{"compound": "α-cristobalite SiO2(101) with 4.9 single silanols per nm²", "system": "reaction O-SiH2(NHtBu)* + H2O + H2O → O-SiH2(OH)* + tBuNH2 + H2O (co-reactant's ligand exchange; following O-H* + SiH2(NHtBu)2 → O-SiH2(NHtBu)* + tBuNH2; the grafted Si is bonded to one O of the surface), 1.63 nm² cell", "method": "r2SCAN+rVV10", "ZPE shift of the forward reaction barrier, from the adsorbed state [eV]": 0.02, "difference in zero-point energy between the transition state and the separated reactants [eV]": 0.24, "zero-point correction to the co-adsorption energy of both molecules before reaction [eV]": 0.21, "zero-point energy correction to the reaction energy from the separated reactants to the separated products [eV]": 0.12}